Simulation summary

According to PBEsol, Ta2Nb2V2C5N in Pm (+1% biaxial strain in the (001) plane) has a lattice parameter along the a axis of 5.086 Å, a b-axis length of 5.888 Å, a lattice constant c of 5.011 Å, a density of 9.141 g/cc, a mean NN distance of 2.083 Å and a minimum first-shell distance around Nb of 2.148 Å.